{"compound": "CuBeGaSe3", "space_group": "No. 8", "method": "DFT (r2SCAN)", "theoretical band gap [eV]": 1.0}
{"compound": "AlSiCN", "space_group": "No. 156", "method": "DFT (r2SCAN)", "theoretical band gap [eV]": 3.9}